LDA predicts that a (1 0 0) slab of Co-Pt-Al compound Co$_2$PtAl (I4/mmm) (thickness t = 9.1 Å) has a net spin moment of 0.7 μB/atom.
PBEsol gives the (110) surface of TiAuAg2 (P4/mmm) (9.5 Å film) a net spin moment of 0.3 μB/atom.
PBEsol predicts that the Rh-Co-Ni compound RhCoNi$_3$ (Imm2) has a net spin moment of 0.9 μB/atom.
PBEsol gives the Fe-Pt-Pd compound Fe$_2$PtPd (Pmmm) a net spin moment of 1.6 μB/atom.